Simulation summary

With r2SCAN+rVV10, we obtain for the reaction OH* + AcOH → OAc* + H2O (surface group's replacement) on hydroxylated rutile SnO2(110), with 4.7 terminal OH and 4.7 bridging OH per nm² (1.29 nm² cell) (remark: sensitive to the slab's thickness) a Bader charge on the reacting Sn atom in the transition state of 2.60 e and a Bader charge on the reacting H atom in the transition state of 0.64 e.